Crystal  Space group  System  Theory  Remark  Result
IrPtNi2Al4  I4mm  (100) surface, 6.1 Å film  HSE06 hybrid DFT  -  calculated band gap 0.00 eV
CdSnO3  No. 161  -  LAK  doubtful: it includes the strain energy of another functional's geometry  formation energy -1.75 eV per atom
Ba4Pd8As4BiSb3  No. 38  -  MS-PBEl  doubtful: it includes the strain energy of another functional's geometry  energy of mixing from BaPd2AsSb and BaPd2AsBi in the I4/mmm structure 0.318 meV/atom
Ga4Al3As7  No. 1  -  DD-r²SCANH  -  calculated widest gap near the Fermi level 2.205 eV; calculated gap between filled and empty levels 2.205 eV